Calculated properties

Calculations on cubic Cu3NbS4 (110) covered by hexagonal Ta4AlC3 (0001) with r2SCAN+rVV10 with HSE06 band edges (remark: this method failed a lab check: a barrier's change between two metals on one substrate) yield an electron barrier of 0.822 eV and a hole barrier of 1.76 eV.

Calculations on hexagonal MoSe2 (0001) covered by cubic YPd3 (111) with r2SCAN+rVV10 with HSE06 band edges (remark: this method failed a lab check: a barrier's change between two metals on one substrate) yield an electron barrier of 0.468 eV and a hole barrier of 0.934 eV.

With r2SCAN+rVV10 with HSE06 band edges, we obtain for Fm-3m Al(111) on R-3m RbNdS2(0001) (remark: this method failed a lab check: a barrier's change between two metals on one substrate; 4f levels left out) an electron barrier of 2.78 eV and a hole barrier of 0.300 eV.

Calculations on TaN on GaSb(001) with r2SCAN with HSE06 band edges (remark: this method failed a lab check: a barrier's change between two contacts on one III–V crystal; this method failed a lab check: a barrier's change between two nitrides or other such compounds on Si or Ge) yield an electron barrier of 0.551 eV and a hole barrier of -0.0135 eV.